[HSE06 hybrid DFT] As2B4PSb (R3m), neutral As vacancy (V_As) (site 1 of 2), periodic cell with 32 atoms: cell spin magnetic moment = 1 Bohr magnetons
[HISS] Fe2InNb (Fm-3m), (110) face, slab thickness = 6.4 Å: computed bandgap energy = 0.0 eV
[r2SCAN+D3(BJ)] Bi2O4Sr (C2/m), As replacing O (As_O) (site 3 of 4), sublattice concentration 1/16: substitution energy = 4.9 eV
[r2SCAN meta-GGA] Co2Ni3Pd (C2/m): electronic density of states near the Fermi level (within about 0.2 eV) = 0.942 states/eV per atom, spin polarization near EF = -72.43 %, maximum site-projected spin moment = 2.017 Bohr magnetons
[r2SCAN meta-GGA] VNb2TaO8 (Imm2), (010) surface, 3.4 Å film (remark: not the ground state): computed bandgap energy = 0.3 eV
[GGA-PBEsol] AuGaNi2 (Pmma), (100) face, slab thickness = 8.9 Å: electronic density of states near the Fermi level (within about 0.2 eV) = 0.621 states/eV per atom
[PET-MAD-S 1.6+D3(BJ) (machine-learned potential)] BePbS8Zn6 (Cm), neutral Be on the Zn site (Be_Zn) (site 3 of 6), vs. pure elements, 32 atoms/cell: E_form = -0.3 eV
[r2SCAN meta-GGA] oP10-B4Fe, (001) face, slab thickness = 7.5 Å: workfunction = 5.3 eV
[optB88-vdW] Ga2IrV5 (I4/mmm): electronic density of states near the Fermi level (within about 0.4 eV) = 1.218 states/eV per atom
[r2SCAN meta-GGA] Nb2Sb12Te21 (P1), close dopant pair (remark: doubtful: it includes the strain energy of another functional's geometry): pair interaction energy E_int (negative values indicate attraction) = -0.043 eV
[optB88-vdW] AuBr3K (C2/m), (100) face, slab thickness = 21.5 Å (remark: doubtful: it includes the strain energy of another functional's geometry): surface energy per unit area = 0.3 J/m²
[HISS] HgSTe3Zn3 (Amm2), (010) face, slab thickness = 8.5 Å: computed minimum direct energy gap = 1.369 eV